GGA-PBE predicts that RbGa$_3$ (space group F222) (remark: doubtful) has a computed highest occupied to lowest unoccupied eigenvalue gap of 0.342 eV. HSE06+D3(BJ) gives a Cl dopant on an O site (ClO) (site 3 of 4) in ordered Zr$_{0.25}$Hf$_{0.75}$O$_2$ (space group P2/m) (1 of 16 replaced) a computed highest occupied to lowest unoccupied eigenvalue gap of 0.788 eV and a maximum local spin moment of 0.178 μB. GGA-PBEsol gives a neutral As vacancy (site 1 of 5) in In2Ga4As5Sb (space group P3m1) (36-atom cell) a computed highest occupied to lowest unoccupied eigenvalue gap of 0.000 eV. DFT-LDA gives a C dopant on a N site (CN) (next to 3 Al and 3 Y) in Y$_2$Sc$_2$AlN$_5$ (space group R3m) (doped with 6.67% carbon) a computed highest occupied to lowest unoccupied eigenvalue gap of 0.000 eV. HSE predicts that Ga substituting for W in WS2 (space group P63/mmc) (12.5% Ga) has a computed highest occupied to lowest unoccupied eigenvalue gap of 0.000 eV. HSEsol gives a neutral Sn interstitial in Sn3PtSe8 (space group P-3m1) (36-atom cell) (remark: doubtful: the step to a band edge, which was taken from another method's bands, may not hold here) a computed highest occupied to lowest unoccupied eigenvalue gap of 0.000 eV. GGA-PBEsol gives the neutral Cu interstitial (Cu$_\text{i}$) in HgCdSeTe (space group Pmm2) (32-atom host supercell) a computed highest occupied to lowest unoccupied eigenvalue gap of 0.000 eV. rev-vdW-DF2 gives a neutral S vacancy in Mo2STe3 (space group P3m1) (24-atom cell) a computed highest occupied to lowest unoccupied eigenvalue gap of 0.000 eV. GGA-PBE predicts that Li$_4$ZnCd$_3$As$_4$ (space group P-43m) has a computed highest occupied to lowest unoccupied eigenvalue gap of 0.038 eV. GGA-PBE predicts that TiS$_2$ (titanium(IV) sulfide) (space group I4$_1$/amd) has a computed highest occupied to lowest unoccupied eigenvalue gap of 0.000 eV. r²SCAN gives the neutral Kr interstitial (Kr$_\text{i}$) in ordered Ta$_{0.5}$Nb$_{0.5}$P (space group Cm) (36-atom host supercell) a computed highest occupied to lowest unoccupied eigenvalue gap of 0.000 eV. DFT-LDA gives a neutral Sc-site vacancy (VSc) in ScGe$_2$SbTe$_5$ (space group P3m1) (36-atom host supercell) a computed highest occupied to lowest unoccupied eigenvalue gap of 0.000 eV.